DFT results

* Nb2ZrHfO8 (#121): DFT (PBEsol) E_mix (ref. ZrNbO4 and HfNbO4, both P-4m2) 0.015 meV per atom